First-principles data

Within r2SCAN+rVV10, potassium sodium scandium iodide (KNa2ScI6) in R3, No. 146 is found to have a density of 3.83 g/cm³, an energy above competing phases of 40 meV/atom and a cohesive energy of 3.07 eV/atom.